DFT results

Al₄IrLaSi₂ (P4/mmm) was studied in DFT-r2SCAN, where its bare conduction-electron plasma energy E_p equals 3.55 eV, its unscreened plasma energy (minimum over polarisation directions) equals 3.04 eV, its lowest-energy plasmon equals 15.87 eV, its solar absorptance α_s (opaque) equals 45 %, its luminous transmittance T_lum for a 10 nm thin film equals 21 % and its energy width ΔE of the hyperbolic window equals 0.00 eV.

Within DFT-HSE06, KInS2 (C2/c) is found to have a calculated lowest direct bandgap of 3.24 eV and a calculated band gap in the presence of spin-orbit coupling of 3.22 eV.

Within DFT-r2SCAN, Ga₈In₃Zn₃ (Immm) is found to have an energy width ΔE of the hyperbolic window of 0.00 eV and an average imaginary part of the interband relative permittivity (800–2500 nm) of 110.

AgK₅O₂Se (P4/mmm) was studied in r²SCAN+rVV10, where its average net Bader charge per K atom equals 0.79 e, its average net Bader charge per Ag atom equals 0.17 e, its average net Bader charge per O atom equals -1.29 e and its average net Bader charge per Se atom equals -1.53 e.

Within r²SCAN+rVV10, C4H6N6O6 (P-1) is found to have an effective mass of electrons of 3.20 m0.

InMn₄Hf₅ (P4/mmm) was studied in DFT-r2SCAN, where its total DOS at the Fermi energy calculated with SOC equals 0.65 per eV per atom.

Rh₆VSb (P4/mmm) was studied in DFT-r2SCAN, where its energy width ΔE of the hyperbolic window equals 0.00 eV and its average imaginary part of the interband relative permittivity (800–2500 nm) equals 57.

YAl3O6 (C2/c) was studied in r²SCAN shifted to the HSE06 gap, where its long-wavelength refractive index equals 1.76, its high-frequency relative permittivity equals 3.09, its refractive index n (λ = 589 nm) equals 1.78, its Δn (long-wavelength limit) equals 0.041, its Δn(589 nm) equals 0.043 and its constringence equals 62.

LaIrPdP2 (P4/nmm) was studied in DFT-r2SCAN, where its CIE 1976 lightness equals 67, its redness (a*) equals 3, its CIELAB yellow-blue coordinate b* equals 1 and its CIE 1976 a,b chroma equals 3.

InMnBa₂S₅ (Cmc2₁) was studied in DFT-HSE06, where its calculated band-gap energy equals 0.95 eV.

Within DFT-r2SCAN, HgCuRb₂F₆ (I4/mmm) is found to have an unsigned on-site spin magnetic moment (Cu, w/ SOC) of 0.75 μB and a net spin moment with SOC of 1.00 μB per formula unit.

Hf₄YS₈ (R-3m) was studied in DFT-r2SCAN, where its ω_p equals 3.65 eV, its RMS Fermi velocity equals 6.47 ×10⁵ m/s, its ρ_0λ product equals 24.5 ×10⁻¹⁶ Ω m², its lowest plasma frequency ω_p equals 2.11 eV, its maximum plasma energy ħω_p equals 4.21 eV and its ρλ product along the best axis equals 18.3 ×10⁻¹⁶ Ω m².

Si2O3(OH)2 (C2) was studied in r²SCAN with spin–orbit coupling, where its spin splitting of the valence band equals 0.00 meV and its magnitude of the conduction-band spin splitting equals 0.00 meV.

Zn₂PtZr (Cmcm) was studied in DFT-r2SCAN, where its bulk resistivity times mean free path along the axis where the product is largest equals 15.4 ×10⁻¹⁶ Ω m².

Within DFT-HSE06, NaTlIrF6 (P-31c) is found to have a largest sphere-integrated Ir moment magnitude of 0.55 μB.

Within DFT-HSE06, VZnSrF₆ (P312) is found to have a largest sphere-integrated V moment magnitude of 2.29 μB.

Within r²SCAN+rVV10, Bi₃AgBa₂ (Pmm2) is found to have a reflectivity for light of wavelength 450 nm of 45 %, a reflectivity for light of wavelength 550 nm of 46 %, a reflectivity for light of wavelength 633 nm of 44 % and a reflectivity for light of wavelength 650 nm of 42 %.

Within DFT-r2SCAN, Pd₄Ni₃ (C2/m) is found to have a magnetization of 0.49 T and a P(E_F) of -73 %.

AlPd₁₂Mg₃ (P4/mmm) was studied in DFT-r2SCAN, where its imaginary part of the interband dielectric function at 0.5 eV equals 98, its imaginary part of the interband dielectric function at 0.75 eV equals 52, its imaginary part of the interband dielectric function at 1 eV equals 27, its imaginary part of the interband dielectric function at 1.25 eV equals 18, its imaginary part of the interband dielectric function at 1.5 eV equals 18 and its imaginary part of the interband dielectric function at 2 eV equals 19.

CuCrTe4 (C2/m) was studied in r²SCAN+rVV10, where its main component V_zz of the EFG tensor at Cu equals -4.47 ×10²¹ V/m², its asymmetry parameter of the electric field gradient at Cu equals 0.10, its magnitude of the Cu quadrupole coupling constant equals 23.8 MHz, its frequency of the uppermost Cu NQR line equals 11.9 MHz, its main component V_zz of the EFG tensor at Cr equals 1.43 ×10²¹ V/m² and its asymmetry parameter of the electric field gradient at Cr equals 0.15.

BiSAt (P2₁/m) was studied in r²SCAN+rVV10, where its Bi 6s electron count per atom (filled states) equals 2.0, its band center ε_6s − E_VBM of occupied Bi states equals -9.92 eV, its Bi 6p electron count per atom (filled states) equals 2.3, its S 3p electron count per atom (filled states) equals 4.6, its band center ε_3p − E_VBM of occupied S states equals -2.04 eV and its At 6p electron count per atom (filled states) equals 5.2.

Al₃Ir₂Mg₂ (C2/m) was studied in DFT-r2SCAN, where its bare conduction-electron plasma energy E_p equals 4.67 eV, its unscreened plasma energy (minimum over polarisation directions) equals 3.54 eV, its lowest-energy plasmon equals 17.75 eV, its plasmonic FOM (−Re ε/Im ε) at 633 nm equals 0.29, its solar absorptance α_s (opaque) equals 41 % and its luminous transmittance T_lum for a 10 nm thin film equals 35 %.

Within r²SCAN+rVV10, AlCl₃ (C2/m) is found to have a K/μ of 1.68, a longitudinal wave speed c_L of 4.15 km/s, a shear wave velocity of 2.39 km/s, a v_m of 2.66 km/s, a Θ_D of 282 K and a minimum lattice thermal conductivity κ_min of 0.63 W/(m K).

Ce₂Na₄Cl₉ (P-3c1) was studied in r²SCAN+U, where its Ce 5d electron count per atom (filled states) equals 1.2, its band center ε_5d − E_VBM of occupied Ce states equals -5.36 eV, its Ce 4f electron count per atom (filled states) equals 1.4, its band center ε_4f − E_VBM of occupied Ce states equals -0.91 eV, its Cl 3p electron count per atom (filled states) equals 5.6 and its band center ε_3p − E_VBM of occupied Cl states equals -5.35 eV.